First-principles data

Q: What does GGA-PBEsol give for KNaTaNbO6 (Pmmm, #47) (ε_biax = -2.4% in the (100) plane, all other strains zero)?
A: The average nearest-neighbor distance is 2.104 Å, the shortest Ta nearest-neighbour distance is 1.940 Å and the longest center-to-vertex distance in the Ta coordination polyhedron is 1.983 Å.